DFT results

| crystal | system | theory | remark | result |
|---|---|---|---|---|
| Ru substituting for Co at the Σ3 (112)[1-10] symmetric tilt grain boundary in fluorite CoSi2 | substituting for Co 2.2 Å from the boundary plane, one solute atom per 1.04 nm² | r²SCAN | not checked against measurements | energy change on moving the solute from a substitutional site in bulk CoSi$_{2}$ to the segregation site -0.37 eV |
| amorphous ternary oxide containing indium and zinc in a mole ratio of 1 to 3 | In atom (bonded to 4 O and 1 H; to 5 O without the defect; 1.83 Å from the defect) at an O vacancy holding one H (charge +1; as H on metal; the missing O was bonded to 1 In and 3 Zn; nearest metals In at 1.8 Å, Zn at 2.1 Å, Zn at 2.2 Å, Zn at 2.2 Å and In at 3.3 Å) | HSE06 on r2SCAN geometries | such values missed their lab check, which had only other elements; a learned potential made the glass | ¹¹⁵In quadrupolar coupling constant C_Q 185 MHz |